Calculated properties

orthorhombic TiVAs (Pnma, orthorhombic) by r2SCAN meta-GGA => ρλ along the worst axis 26.6 ×10⁻¹⁶ Ω m²
tetragonal YCdCr2O8 (I-4m2, tetragonal) by HSE06 hybrid DFT => largest magnitude of the magnetisation integrated over one Cr-centred atomic sphere 0.78 μ_B
C13H11ClN2O2 (P21) by r2SCAN+rVV10 => average Bader volume of C 9.5 Å³, average Bader volume of H 6.6 Å³, average Bader volume of O 17.4 Å³, average Bader volume of N 11.0 Å³, average Bader volume of Cl 30.8 Å³
HfZrCo2Sb2 (Pm) by r2SCAN meta-GGA => elastic stiffness constant C44 76.5 GPa, elastic stiffness constant C55 76.4 GPa, elastic stiffness constant C66 110 GPa, elastic stiffness constant C15 -0.1 GPa, elastic stiffness constant C25 0.0 GPa, elastic stiffness constant C35 0.0 GPa
tetragonal MoCrB2 (I-4m2, tetragonal) by r2SCAN meta-GGA => volume 9.4 Å3/atom
AcZr2F11 (Ibam) by r2SCAN meta-GGA => E_form -4.19 eV atom⁻¹
AgGaSnSe4 (I-4) by r2SCAN+rVV10 => energy separation between the two highest valence bands 0.00 eV
Pd4AuGa (Cmmm) by r2SCAN meta-GGA => reflectance at a wavelength of 450 nm 51 %, reflectance at a wavelength of 550 nm 57 %, reflectance at a wavelength of 633 nm 63 %, reflectance at a wavelength of 650 nm 65 %
tetragonal La2Pd5Cu2Ag (P4/mbm, tetragonal) by r2SCAN meta-GGA => magnitude of the Cu quadrupole coupling constant 42.8 MHz, highest NQR transition frequency for Cu 21.8 MHz, silver electric field gradient (Vzz) -7.23 ×10²¹ V/m², ηQ(Ag) 0.00
rhombohedral Ti3VTe6 (R-3, rhombohedral) by r2SCAN+rVV10 => elastic stiffness constant C15 4.1 GPa
cubic YMnCo4 (F-43m, cubic) by r2SCAN meta-GGA => CIELAB lightness L* 83, a* 0.00, b* (CIELAB color) 4, metric chroma C*ab 4
FeCoGaSi (F-43m) by r2SCAN meta-GGA => CIELAB lightness L* 76, a* 1, b* (CIELAB color) 7, metric chroma C*ab 7
Fe6AlGe (P4/mmm) by r2SCAN meta-GGA => nearest-neighbour Fe–Al distance 2.58 Å, Fe–Fe nearest-neighbor distance 2.58 Å, nearest-neighbour Fe–Ge distance 2.58 Å
triclinic C14H18CdO12S2 (P-1, triclinic) by r2SCAN+rVV10 => ⟨q_Bader⟩(Cd) 1.43 e, ⟨q_Bader⟩(H) 0.40 e, ⟨q_Bader⟩(C) 0.20 e, ⟨q_Bader⟩(O) -1.28 e, ⟨q_Bader⟩(S) 2.00 e
tetragonal Hf4GeP (P4/mcc, tetragonal) by r2SCAN meta-GGA => small-sphere absorption in water over the 400–700 nm range 14 μm²/μm³, small-sphere absorption in water over the 700–1350 nm range 4.6 μm²/μm³
Ta6NbAl (Pm-3) by r2SCAN meta-GGA => imaginary part of the interband dielectric function at 3 eV 16, imaginary part of the interband dielectric function at 5 eV 11